Compound & Symmetry & Functional & R2SCAN gap with the coupling [eV] & experiment \\
\hline
orthorhombic CuGa₂AsSe₂ & No. 36 & r²SCAN with spin–orbit coupling & 0.38 & - \\
trigonal Fr₃K(TeO₃)₂ & No. 164 & r²SCAN with spin–orbit coupling & 3.71 & - \\
triclinic C₂₈H₂₀N₆ & No. 2 & r²SCAN with spin–orbit coupling & 1.82 & - \\
rhombohedral ZnZr(SO₄)₃ & No. 161 & r²SCAN with spin–orbit coupling & 4.66 & - \\
CsK2Cu3As2 & R-3m & r²SCAN with spin–orbit coupling & 1.19 & - \\
monoclinic WMn₂P₁₂ & No. 15 & r²SCAN with spin–orbit coupling & 0.10 & - \\
orthorhombic NaSrBr₂Cl & No. 63 & r²SCAN with spin–orbit coupling & 5.16 & - \\
NaBiO2 & C2/c & r²SCAN with spin–orbit coupling & 1.55 & - \\
monoclinic TlPb₂Cl₅ & No. 14 & r²SCAN with spin–orbit coupling & 3.17 & - \\
orthorhombic Rb₂ZnGeS₄ & No. 70 & r²SCAN with spin–orbit coupling & 3.30 & - \\
monoclinic K₂CeAg₂Se₄ & No. 12 & r²SCAN with spin–orbit coupling & 0.27 & - \\
AcRhH6 & R-3m & r²SCAN with spin–orbit coupling & 2.62 & - \\
C14H12N2O8 & P-1 & r²SCAN with spin–orbit coupling & 2.20 & - \\
tetragonal AgMg₂InSe₄ & No. 121 & r²SCAN with spin–orbit coupling & 1.65 & - \\
Ba2Ti3Ta4O18 & P21/c & r²SCAN with spin–orbit coupling & 3.40 & - \\
hexagonal BaLuGe₄N₇ & No. 186 & r²SCAN with spin–orbit coupling & 2.10 & - \\
orthorhombic FrLaZnSe₃ & No. 63 & r²SCAN with spin–orbit coupling & 2.44 & - \\
monoclinic Ag₂In₂TeS₃ & No. 5 & r²SCAN with spin–orbit coupling & 0.74 & - \\
elpasolite Cs2KInF6 & Fm-3m & r²SCAN with spin–orbit coupling & 6.57 & - \\
trigonal In₂SeS₂ & No. 164 & r²SCAN with spin–orbit coupling & 0.66 & - \\
CaGeO3 & P-1 & r²SCAN with spin–orbit coupling & 4.12 & - \\
triclinic C₁₄H₁₀ClN₃S & No. 2 & r²SCAN with spin–orbit coupling & 3.28 & - \\
triclinic ZnIn₂Te₂Se₂ & No. 1 & r²SCAN with spin–orbit coupling & 1.14 & - \\
orthorhombic SrGe₂O₅ & No. 64 & r²SCAN with spin–orbit coupling & 2.97 & - \\
monoclinic SnTaNbO₆ & No. 8 & r²SCAN with spin–orbit coupling & 2.38 & - \\
monoclinic ZrVO₄F & No. 12 & r²SCAN with spin–orbit coupling & 3.06 & - \\
monoclinic C₂H₁₂O₄S & No. 14 & r²SCAN with spin–orbit coupling & 5.26 & - \\
monoclinic BaBi₂B₄O₁₀ & No. 14 & r²SCAN with spin–orbit coupling & 3.51 & - \\
triclinic C₃₂H₂₆N₂O₁₂ & No. 2 & r²SCAN with spin–orbit coupling & 1.05 & - \\
monoclinic YGaI₄ & No. 12 & r²SCAN with spin–orbit coupling & 1.33 & - \\
orthorhombic barium aluminate & No. 19 & r²SCAN with spin–orbit coupling & 4.69 & BaAl2O4 (P63): band gap 5.8 eV (approximate) \\
tetragonal CsTl₂ZnBr₅ & No. 140 & r²SCAN with spin–orbit coupling & 3.21 & - \\